Calculated properties

With HSE06 hybrid DFT, we obtain for HfO2/GaN(0001) interface with a nearby oxygen vacancy (a-HfO2/GaN(0001) Ga-face, interface 1, 3.0 Å into the a-HfO2, site bonded to 3 Hf) (remark: one site in one model; one charge is only metastable; the glass itself may hold the carrier; includes a wider rearrangement of the stack; the defect moves or rebonds away from this site; a lower structure may be missing; this method missed its lab check; includes rebonding) an ET,vert(+1→+2) − EV(GaN) of 2.42 eV, an E(q = +2, geometry of q = +1) − E(q = +2, relaxed geometry) of 1.51 eV and a mass-weighted distortion ΔQ (+2/+1) of 20.3 amu^½ Å. With ωB97X-D3(BJ), we obtain for the SiH2I2 + HBr → SiHBrI2 + H2 protolysis transition state in the gas phase (singlet reaction channel) a r(Si–H) for the bond being broken of 1.68 Å, a Mayer bond order of the breaking Si–H bond of 0.43, a r(H–Br) for the bond being broken of 1.86 Å, a Mayer bond order of the breaking H–Br bond of 0.26, a r(Si–Br) for the bond being formed of 2.62 Å and a MBO(Si···Br) for the bond being formed of 0.65. Calculations on an O atom (neighbours Zn at 1.95 Å (which has 4 O), In at 2.09 Å (5 O), In at 2.16 Å (6 O), In at 2.32 Å (6 O)) in amorphous oxide of In and Zn in the atomic ratio 1:3 (sample 7, generated by quenching, no defect introduced, smeared by 1 eV, energy axis anchored to the peak position measured for ZnO) with r2SCAN with a full core hole (remark: such values missed their lab check; a learned potential made the glass) yield an oxygen K-edge photoabsorption onset (defined by σ reaching 0.25 Mb) of 531.57 eV, an E_centroid (O K-edge XAS, 528–548 eV) of 538.53 eV, an energy position of peak 1 of 4 in the O K-edge X-ray absorption near-edge structure of 532.8 eV, an E_peak (O K-edge XAS, 2nd of 4 peaks) of 534.3 eV, an O K-edge photoabsorption peak location (no. 3 of 4) of 537.1 eV and an O K-edge XANES peak energy (peak 4 of 4) of 540.0 eV. Calculations on Ag on Zn's site next to Na on Zn's site in wurtzite ZnO (P63mc) (charge -1, spin 1/2, about Cs symmetry, nucleus: O with 3 Zn at 1.94 to 1.95 Å and 1 Ag at 2.26 Å, 2.26 Å from the atom with the most spin, mean of 2 alike) with HSE06 hybrid DFT (remark: sensitive to the k-mesh) yield a ¹⁷O Fermi contact term of -23.0 MHz, an electron–nuclear dipolar coupling constant T for ¹⁷O (A∥ = A_iso + 2T) of -14.5 MHz, an atomic spin population (Voronoi partitioning) of 0.083 electrons, a PAW-sphere s spin population of the atom of 0.003 electrons and a p-projected spin magnetization within the atom's PAW sphere of 0.074 electrons. Calculations on fluorine outdiffusion at the molybdenum (100) surface (8 F* per cell, areal density 10.1 nm⁻², weakest-binding F emerging from its minimum-energy site ≤ 2.15 Å deep to its minimum-energy surface site, other F* staying adsorbed) with RPBE + harmonic transition-state theory on rescaled rev-vdW-DF2 geometries and vibrations (remark: not checked against measurements; a lower route may have been missed; the saddle leads to a state with another adatom moved; almost no barrier, so only a formal rate) yield a log10 k (k in s⁻¹) at 200 °C of 13.0, a log10 k (k in s⁻¹) at 300 °C of 13.1 and a log10 k (k in s⁻¹) at 400 °C of 13.1. With r2SCAN meta-GGA, we obtain for a Zn–H defect pair (Zn_{Ga}–H_{i}) in beta-gallium sesquioxide (Ga site type: 4 × O at mean 1.84 Å, spin polarization 1 μB at q = +1 and 0 μB at q = 0) a total mass-weighted distortion ΔQ (+1/0) of 1.73 amu^½ Å and a maximum ionic displacement between the +1 and 0 charge states of 0.17 Å. With HSE06 (relaxed in HSE06) + transition-state theory with r2SCAN prefactors, we obtain for a-In-Sn-Zn-O (In:Sn:Zn = 1:1:1) containing an H_i defect (mean of the samples) (remark: a learned potential made the glass; the activation energy is too high, to judge by measurements on In-Ga-Zn oxides) a log₁₀(D / cm² s⁻¹) at 100 °C for EF = E_CBM, including trapping at q = -1 of -19.3, a log₁₀(D / cm² s⁻¹) at 200 °C for EF = E_CBM, including trapping at q = -1 of -15.6, a log₁₀(D / cm² s⁻¹) at 300 °C for EF = E_CBM, including trapping at q = -1 of -13.2 and a log₁₀(D / cm² s⁻¹) at 400 °C for EF = E_CBM, including trapping at q = -1 of -11.5. Calculations on an O atom (bonded to 4 In; 3.93 Å from the defect) at interstitial H (charge +1; as a hydroxyl; nearest metals Ga at 2.4 Å, In at 2.6 Å, In at 2.7 Å, In at 2.9 Å and In at 3.1 Å) in amorphous oxide of In and Ga in the atomic ratio 3:1 with r2SCAN meta-GGA (remark: such values missed their lab check; a learned potential made the glass) yield a ¹⁷O C_Q of 2.96 MHz and a quadrupolar asymmetry of 0.33. With PBEsol ΔSCF on r2SCAN geometries, we obtain for a Si–vacancy defect pair (SiSb–VSb) in zincblende gallium(III) antimonide (F-43m) (charge 0, atom: Si with 4 Ga at 2.39 to 2.45 Å, part of the defect) (remark: such values missed their lab check; one k-point can split like atoms by about 0.3 eV; the frozen core may make Si's shifts 10 to 20% too large) a Si 2p XPS chemical shift vs. Si on the Sb site (q = -1) of 0.26 eV. Calculations on SiH3N(CH3)2 adsorbed on Ni/Si-terminated NiSi(111) precovered with 8.6 CO per nm² (1.16 nm² cell) with RPBE//rev-vdW-DF2 (remark: the same calculation in rev-vdW-DF2 missed its lab check on clean surfaces; the surface itself rearranges; an adsorbed state may be short-lived; it may split as it lands; it binds differently on the clean surface) yield a ΔE_ads relative to the clean surface (positive = weaker adsorption) of 0.45 eV. Calculations on an interstitial N atom (N_{i}) in stibnite diantimony trisulfide with DD-RSH-CAM yield a closest nitrogen–sulfur distance, charge state +5 of 1.60 Å, a closest nitrogen–sulfur distance, charge state +4 of 1.64 Å, a closest nitrogen–sulfur distance, charge state +3 of 1.68 Å, a closest nitrogen–sulfur distance, charge state -1 of 1.68 Å and a closest nitrogen–antimony distance, charge state -3 of 2.02 Å. With optB88-vdW//rev-vdW-DF2, we obtain for the reaction Ti(N(CH3)2)2Cl2* → Ti(N(CH3)2)2Cl* + Cl* on Al-terminated Al3Ti(110) precovered with 7.1 CH3 per nm² (1.4 nm² cell) (remark: the same calculation in rev-vdW-DF2 missed its lab check on clean surfaces' barriers; an adsorbed state may be short-lived; the layer has a lower arrangement that the search missed; the layer rearranges into a higher form than its reference, and a lower one may exist; the search may have missed a lower arrangement of the layer; the layer is metastable; only an estimate, as no saddle converged) an activation energy (Ea) relative to the adsorbed reactant state of 0.76 eV.